rhombohedral Ti2SnN in R-3m | DFT-LDA | average volume per atom: 14.0 Å³/atom
orthorhombic AlB2N3 in Imm2 | LAK | average volume per atom: 7.3 Å³/atom
tetragonal TiNbSn2As2 in P4mm | TPSS | average volume per atom: 19.9 Å³/atom
tetragonal ordered Sn0.25Ge0.75 in I-42d | DFT-LDA | average volume per atom: 25.2 Å³/atom